First-principles data

At the r2SCAN level, a Ga atom (bonded to 4 O; 3.59 Å from the defect) at interstitial H (charge +1; as a hydroxyl; nearest metals Ga at 2.6 Å, In at 2.7 Å, In at 2.7 Å, Zn at 3.2 Å and Ga at 3.2 Å) in a-In–Ga–Zn–O with cation ratio In:Ga:Zn = 2:3:1 (remark: such values missed their lab check; a learned potential made the glass; includes a lasting rearrangement of the glass) shows a quadrupole coupling C_Q of ⁷¹Ga of 11.4 MHz and a field-gradient asymmetry η of 0.67.
According to HSE06-D3(BJ)//r²SCAN+rVV10, the reaction O-Hf(OiPr)3* → O-Hf(OH)(OiPr)2* + MeCH=CH2 (alkene elimination; following O-H* + Hf(OiPr)4 → O-Hf(OiPr)3* + iPrOH; the grafted Hf is bonded to one O and one OH of the surface) on α-cristobalite SiO2(101) at a hydroxyl coverage of 4.9 nm⁻² (one OH per silanol Si) (calculated in a cell of 1.63 square nanometers) (remark: not checked against measurements) has a reaction energy (to the separated products) of 1.08 eV, a reaction energy (to the separated products, at the best site found) of 0.92 eV, a reaction energy (to the adsorbed products, before desorption) of 0.52 eV and a desorption energy of the gaseous product of 0.56 eV.
At the r²SCAN+rVV10 level, Rh(100) + 13.9 I/nm² (adsorbed on the bare surface) (simulation cell with a 1.15 nm² cross-section parallel to the surface) (remark: a rebuilt layer, which a real surface needn't reach; its electronic state is in doubt; r2SCAN+rVV10's magnetism here may be an artefact; this method missed its lab check on level shifts) shows a work function of 6.03 eV and a change in work function from the unmodified surface of 0.83 eV.
According to PBEsol on HSE06 geometries, Hf on Ga's site next to a vacancy of Ga in β-Ga2O3 (C2/m) (charge 0, spin 1, on the Ga site with 4 O at a mean 1.84 Å and the Ga site with 4 O at a mean 1.84 Å, about C2h symmetry, nucleus: Ga with 4 O at 1.82 to 1.86 Å, 4.28 Å from the atom with the most spin, mean of 2 alike) has a quadrupole coupling eQVzz/h of ⁶⁹Ga of 14.8 MHz and a net spin on the atom (in its Voronoi cell) of -0.001 electrons.
According to PBEsol, interstitial O next to a vacancy of Al in Al4Ca (I4/mmm) (vacancy on the 4e Al site, in a hole beside the vacant site) (remark: not checked against measurements) has a formation energy relative to that of O's most stable site (extreme Al-rich limit, where a native defect costs no energy) of 0.39 eV, a formation energy relative to that of O's most stable site (extreme Ca-rich limit, where a native defect costs no energy) of 0.14 eV and a formation energy relative to that of O's most stable site (chemical potentials midway between their two extremes) of 0.14 eV.
At the HISS level, a complex of one oxygen vacancy and 2 hydrogen atoms near the interface between HfO2/SiO2 and Si0.75Ge0.25(001) strained to the Si lattice (distance to interface 1: 1.3 Å, in the a-SiO2 that adjoins the (001)-oriented top surface of Si0.75Ge0.25 there) (remark: one site in one model; not checked against measurements) shows a binding energy (positive if bound) relative to 2 free H atoms (charge +2 before and after) of 4.89 eV, a binding energy (positive if bound) relative to 2 free H atoms (charge 0 before and after) of 6.37 eV, a binding energy (positive if bound) relative to 2 free H atoms (Fermi level at the VBM of Si0.75Ge0.25) of 6.37 eV, a binding energy (positive if bound) relative to 2 free H atoms (Fermi level at mid-gap of Si0.75Ge0.25) of 6.37 eV and a binding energy (positive if bound) relative to 2 free H atoms (Fermi level at the CBM of Si0.75Ge0.25) of 6.37 eV.
At the RPBE//rev-vdW-DF2 level, dissociation of one CH3CH(CH2)CH3 ligand from adsorbed Al(CH3CH(CH2)CH3)3, giving Al(CH3CH(CH2)CH3)2* and CH3CH(CH2)CH3*, on Al-terminated RuAl(100) at an Cl precoverage of 3.7 nm⁻² (1.61 nm² of surface per periodic cell) shows an energy of the transition state relative to the gas-phase reactant of 1.28 eV and an energy of the transition state less that on the clean surface, both relative to the gas of 0.74 eV.
At the HSE06 on r²SCAN geometries level, an O atom (bonded to 2 Ga and 1 Zn; 2.50 Å from the defect) at an O vacancy with one H 3.1 Å away (charge -1; as H on metal; the missing O was bonded to 1 In, 2 Ga and 1 Zn; the metals nearest to the vacant site are Zn at 1.6 Å, In at 2.0 Å, Ga at 2.3 Å, In at 3.2 Å and Ga at 3.4 Å) in low-density amorphous InGaZnO4 (5.24 g/cm³) (remark: such values missed their lab check; a learned potential made the glass; it may ionize in a larger cell; metals trap two of the electrons, and in HSE06 such forms are almost never as stable as charge +1) shows a quadrupole coupling C_Q of ¹⁷O of 6.15 MHz.
According to ωB97M-V/SMD//B3LYP-D4, the first transition state in the aqueous cleavage of the Si-N bond of Si(OSi(OH)3)(OH)2-NHSiH3 (a cluster model of nitride with silica on it) by HF2⁻ with NH4⁺ (3 further explicit waters, etchant at 1 mol/L, its parts already together, associative path; at this point: Si-F forms) has a Si-N Wiberg bond order (bond to the leaving group) of 0.51, an intrinsic atomic orbital charge on the central Si of 1.90 e, an intrinsic atomic orbital charge on the leaving N of -0.96 e and a Si-F Wiberg bond order (forming bond) of 0.16.
At the PBE0-D3(BJ)//ωB97X-D3(BJ) level, the gas-phase dissociative ionization e⁻ + MgCl(NEtMe) → Mg(NEtMe) + Cl⁺ + 2 e⁻ (remark: not checked against measurements) shows a thermochemical threshold energy at 0 K of 17.72 eV.
At the r2SCAN level, Y diffusion via vacancies in cubic PtAl2 (Fm-3m, cubic) (Al-site substitutional–vacancy pair, vacancy also on the Al site) shows a Bader charge of Y (in the lowest state) of 1.76 e, a magnetic moment of Y (in the lowest state) of 0 μB, a relaxation volume (in the lowest state) of 6.7 Å³, a shortest Y-Pt distance (in the lowest state) of 2.67 Å and a shortest Y-Al distance (in the lowest state) of 3.13 Å.
At the HSE06 on r²SCAN geometries level, an In atom (bonded to 4 O at 2.01 to 2.15 Å) in amorphous oxide of In and Zn in the atomic ratio 5:1 (quenched structure 3, no defects) (remark: such values missed their lab check, which had only other elements; a learned potential made the glass) shows a quadrupole coupling C_Q of ¹¹⁵In of -404 MHz.
According to rev-vdW-DF2, an ordered monolayer of the carboxylic acid C12H24O2 (R-COOH → RCOO* + ½ H2, R = undecyl) on clean Ta(110) (packing density 3.72 molecules/nm², 2 per supercell) (remark: a carboxylate has bent over, and binds through its carbon too) has a number of gauche bonds in the tails of 0 per cell, a mean number of bonds to the surface of 8 per molecule, a mean bond length from the molecule's O to the surface's Ta of 2.25 Å and a mean bond length from the molecule's C to the surface's Ta of 2.54 Å.
According to r2SCAN, Ag hopping between interstitial positions in GaAs (path: the lowest for long-range travel, charge +1) (remark: a rival form or path lies close; this method missed its lab check) has a migration barrier at a hydrostatic volume change of -1.5% of 0.296 eV, a migration barrier at a hydrostatic volume change of +1.5% of 0.244 eV, a migration barrier at -2% biaxial strain in the (001) plane in the most favourable orientation of 0.315 eV, a migration barrier at +2% biaxial strain in the (001) plane in the most favourable orientation of 0.237 eV, a migration barrier at -1% strain under uniaxial stress along [110] in the most favourable orientation of 0.265 eV and a migration barrier at +1% strain under uniaxial stress along [110] in the most favourable orientation of 0.247 eV.
According to r²SCAN molecular dynamics, the Se PKA in WSe2 (2H, atom with 3 W neighbours, 150-atom supercell, 0 K, lattice constants from r2SCAN+rVV10, PKA direction ≈3° from [0001], 47° from the direction to a bonded neighbour, path passing 0.2 Å from the Se atom 3.3 Å along it, one MD run with a 42.8 eV PKA) has a distance of the struck atom from its site (at 62.37 fs) of 2.40 Å, a distance of the struck atom from its site (at 92.64 fs) of 2.60 Å, a distance of the struck atom from its site (at 138.68 fs) of 2.63 Å, a distance of the struck atom from its site (at 209.48 fs) of 2.21 Å, a distance of the struck atom from its site (at 311.07 fs) of 1.35 Å and a distance of the struck atom from its site (at 462.72 fs) of 0.93 Å.
At the r2SCAN level, an ordered alloy with Te substituting for 1 of 8 N atoms in AlN (P63mc, hexagonal) (B4 parent lattice, cell formula Al8N7Te, cell symmetry P3m1, total charge 0, tensile axis [0001], uniaxial stress conditions) (remark: not checked against measurements; the structure may change to another form before the highest stress; earlier instabilities weren't tested) shows an engineering tensile strain at the peak stress of 19.6 % and a change in the ideal tensile strength from the pure host's of -42.1 %.
At the r2SCAN level, an O atom (bonded to 3 Ga; 2.18 Å from the defect) at an O vacancy holding one H (charge +1; as H on metal; the missing O was bonded to 3 Ga; nearest metals Ga at 1.6 Å, Ga at 1.9 Å, Ga at 2.3 Å, Ga at 3.2 Å and Ga at 3.6 Å) in amorphous oxide of Ga and Zn in the atomic ratio 5:1 (remark: not checked against measurements; a learned potential made the glass; includes a lasting rearrangement of the glass; without the cell's charged background, about 0.2 eV higher per unit of positive charge; with the core hole its sign may differ) shows an initial-state O 1s binding-energy shift (relative to its element's mean in the defect-free film) of 0.27 eV and an initial-state O 1s binding-energy shift (relative to the same atom without the defect) of 0.39 eV.
At the HSE06//r²SCAN+rVV10 level, initially bare β-Si3N4(10-10), after adsorbing 6.0 H per nm² (1.32 nm² cell) (remark: a rebuilt layer, which a real surface needn't reach) shows a highest occupied level of the slab's upper half (relative to vacuum) of -5.86 eV and a lowest unoccupied level of the slab's upper half (relative to vacuum) of -1.53 eV.
According to r²SCAN-D4//ωB97X-D3(BJ), the gas-phase protolysis NbH3Cp2 + HCl → NbH2Cp2Cl + H2 (remark: the same calculation in ωB97M-V missed its lab check on transition metals' reaction enthalpies) has a reaction enthalpy at 298 K of -72.1 kJ/mol.
According to r²SCAN on r²SCAN+rVV10 geometries, a Cl atom (bonded to Al) of intact adsorbed AlCl3 on amorphous HfO2 with 6.7 F atoms/nm² (areal coverage of 0.84 per square nanometer) (remark: one small patch, and a learned potential made the glass; the surface is metastable, as it has a lower form) has a Bader charge of Cl (ground state) of -0.78 e, a Bader charge of Cl (with the core hole, counting its charge) of 0.06 e and an adsorbate's gain of Bader electrons with the core hole (which overstates the charge transfer) of 0.09.
At the HSE06 level, a substitutional Ta impurity at the Zr site adjacent to a substitutional Cl impurity at the O site in monoclinic ZrO2 (ground-state structure at each charge state q) (remark: not checked against measurements) shows a transition level above valence band (0/-2) of 5.06 eV, a pressure coefficient of the transition level's height above the valence band (0/-2) of 17 meV/GPa and a pressure coefficient of the transition level's depth below the conduction band (0/-2) of -20 meV/GPa.
According to r2SCAN, a substitutional Ca impurity at the Ga site in cubic ordered Ga0.25Al0.75P (P-43m, cubic) (alloy with ordered site occupancies) has a distance from the Ca atom to its nearest neighbour, P (charge 0) of 2.69 Å, a displacement of the Ca atom from the lattice site (charge 0) of 0.26 Å, a distance from the Ca atom to its nearest neighbour, P (charge -1) of 2.69 Å and a displacement of the Ca atom from the lattice site (charge -1) of 0.03 Å.
According to HSE06-D3(BJ)//r²SCAN+rVV10, the reaction FeI2* → Fe vacancy + FeI2(g) at a top Fe atom (originally bonded to 5 Cl) on FeCl2 surface with (10-14) orientation (simulation cell with a 1.50 nm² cross-section parallel to the surface) (remark: not checked against measurements; includes a rearrangement of the surface; the vacancy's form may be peculiar to r2SCAN+rVV10) has a desorption energy of the etch product of 3.61 eV.
At the LC-ωPBE-D3(BJ)/SMD//B3LYP-D4 level, Si–C bond cleavage in the low-k organosilicate cluster model Si(OH)F2–CH3 by F⁻ with NH4⁺ in aqueous solution (3 additional explicit water molecules, 1 M preassociated etchant, associative pathway) (remark: this method missed its lab check) shows a Gibbs energy of the third intermediate relative to the separated reactants (adduct, 25 °C) of 62.8 kJ/mol, a Gibbs energy of the fourth transition state relative to the separated reactants (Si-C breaks and H transfer, 25 °C) of 154.4 kJ/mol and a Gibbs energy of the product complex relative to the separated reactants (25 °C) of -87.5 kJ/mol.
At the HSE06 level, an O vacancy near the o-Hf0.5Zr0.5O2(100)/a-Al2O3 interface (at a depth of 0.1 Å in amorphous Al2O3 from interface 2, with 2 Al, 1 Hf and 1 Zr nearest neighbors) (remark: one site in one model; a metastable level; a lower structure may be missing; this method missed its lab check) shows a vertical level above valence band of orthorhombic Hf0.5Zr0.5O2 (charge +1 to +2) of 2.64 eV, a relaxation energy after the vertical transition (charge +1 to +2) of 1.77 eV and a mass-weighted displacement ΔQ between the charge states (+2/+1) of 3.1 amu^½ Å.
At the r²SCAN+rVV10 level, one Re atom on free-standing monolayer h-BN with a 21.8° tilt boundary of pentagons and heptagons, with N-N bonds (at the transition state for passing through) (remark: the saddle is unconfirmed) shows a height above the sheet's mid-plane of 2.32 Å, a Bader charge of Re of 0.28 e, a Hirshfeld moment of Re of 3.17 μB, a net spin moment of 3 μB, a shortest Re-N distance of 1.92 Å and a deformation energy of the sheet of 1.52 eV.
According to r2SCAN, a Zn atom (with a share of the trapped electrons; neighbours O at 1.87, 2.04 and 2.07 Å; nearest metal Zn at 2.41 Å; 1.91 Å from the defect) at an O vacancy with one H 2.9 Å away (charge -1; as H on metal; the missing O was bonded to 1 In and 3 Zn; the metals nearest to the vacant site are Zn at 1.5 Å, Zn at 1.6 Å, Zn at 1.9 Å, In at 2.7 Å and In at 2.9 Å) in amorphous oxide of In and Zn in the atomic ratio 1:2 (remark: not checked against measurements; a learned potential made the glass; metals trap two of the electrons, and in HSE06 such forms are almost never as stable as charge +1; without the cell's charged background, about 0.2 eV higher per unit of positive charge; with the core hole its sign may differ) has an initial-state Zn 1s binding-energy shift (relative to its element's mean in the defect-free film) of 0.78 eV and an initial-state Zn 1s binding-energy shift (relative to the same atom without the defect) of 0.94 eV.
At the optB88-vdW//rev-vdW-DF2 level, the reaction Al(C2H5)(acac)* → Al(acac)* + C2H5* on Al/Cu-terminated η2-CuAl(001) (axes b < c < a) (acac: acetylacetonate) (remark: this method puts whole depositions too far uphill) shows a reaction energy (each species adsorbed separately) of 0.47 eV.
According to HSE06, interstitial H near the SiO2/Al0.25Ga0.75N interfaces on both polar faces (0.0 Å into the amorphous SiO2 from interface 2, the N face, (000-1), of Al0.25Ga0.75N against SiO2, bonded to 1 O at charge +1, bonded to 1 N at charge -1, Fermi level at the VBM of Al0.25Ga0.75N, against H2 molecules) (remark: one site in one model; its depth differs with its charge; not checked against measurements) has a formation energy (charge +1) of -2.46 eV.
At the r2SCAN level, a free-standing 0.76 nm diameter [2-1-10] nanowire of Pd2Al3 (P-3m1) (12 atoms per repeat, as Al7Pd5) shows a share of the bulk's bonds lost in the ideal cut (bonds of up to 3.08 Å) of 33 % and a share of undercoordinated atoms in the ideal cut of 83 %.
At the LDA level, polar orthorhombic (Pca21) HfO2 with Ba on 6.25% of the cation sites and Ta on 12.5% of the cation sites (stress-free, one quasi-random Hf26Ta4Ba2O64 cell, single domain, axis 1 the long one and 3 along the polarization as counted from fluorite) (remark: not checked against measurements) shows a piezoelectric constant d33 of -2.0 pm/V, a piezoelectric constant d31 of -2.4 pm/V, a piezoelectric constant d32 of -3.2 pm/V, a piezoelectric constant d15 of -2.5 pm/V, a piezoelectric constant d24 of 6.7 pm/V and a piezoelectric constant d33,f of a clamped film (along c) of -4.02 pm/V.
At the r²SCAN+rVV10 level, an uncharged 180° domain wall in an SnS-type monolayer of GeS (at -2% strain along the armchair axis with the other axis held, started on a row with an upper metal, two walls per 6 cells) (remark: not checked against measurements; the wall may be at a saddle, and functionals differ widely) shows a wall energy (negative if stripes are preferred) of 214.21 meV/Å and a peak polar displacement between the walls as a share of the uniform layer's of 1.06.